First-principles data

ordered YCuGe$_{0.5}$Sn$_{0.5}$ in P3m1, #156, neutral vacancy on the Sn sublattice, supercell size: 24 atoms / DFT-r2SCAN / average outward displacement of the defect's nearest neighbors: -0.027 Å / maximum host-atom displacement: 0.323 Å
BaAgBiSe$_3$ (010) surface in P2$_1$/m, #11, film thickness 4.3 Å / WC (remark: doubtful: it includes the strain energy of another functional's geometry) / surface energy σ: 0.49 J/m²
Pb$_2$CdSeTe$_2$ (11-20) surface in P3m1, #156, film thickness 8.7 Å / HISS / computed minimum direct energy gap: 1.992 eV
Mn$_2$TiS$_4$ (010) surface in C2/m, #12, film thickness 4.9 Å / SevenNet-l3i5 (machine-learned potential) / surface energy σ: 0.44 J/m²
K4HClBr2 in P2/m / rMS-RPBEl / computed largest energy gap near the Fermi level: 4.664 eV / computed energy gap between occupied and unoccupied states: 4.664 eV
Rh$_4$PdAl$_5$ in P4/mmm, #123 / DFT-PBEsol / lowest optical phonon frequency at Γ (imaginary shown as negative): 73.53 cm-1
Pb$_4$SnS$_5$ in I4/m, #87 / r²SCAN+rVV10 / E$_{form}$: -0.68 eV per atom
CaCu$_2$Zn$_9$ in P6/mmm, #191, substitutional Al impurity at the Zn site (8-fold site), 1/27 substitution / r²SCAN+D3(BJ) / substitution energy E$_{sub}$: -0.19 eV
CuGa$_5$ in I4/mcm, #140, neutral Cu interstitial, supercell size: 24 atoms / DFT-r2SCAN / maximum host-atom displacement: 0.210 Å
Pb$_4$SnSe$_5$ in R-3m, #166, substitutional S impurity at the Se site (site 2 of 3), 20% S doping / HISS+SOC / computed energy gap between occupied and unoccupied states: 0.098 eV
Ga$_6$PAs$_5$ in Pm, #6, substitutional Bi impurity at the As site (site 3 of 5), 1/10 substitution / DFT-r2SCAN / lattice parameter along the a axis: 6.966 Å / b-axis lattice constant: 4.022 Å / unit-cell parameter c: 9.838 Å / mean distance between the dopant and its 4 nearest neighbours: 2.622 Å / relative variation of the volume per atom: 2.930 %
SrNiSiN (100) surface in P4/nmm, #129, film thickness 5.6 Å / PBEsol+DMFT / largest long-lived d-shell local moment in the paramagnetic state: 0.020 μ_B / largest instantaneous d-shell moment m$_{inst}$: 0.673 μ_B / m*/m$_{band}$: 1.008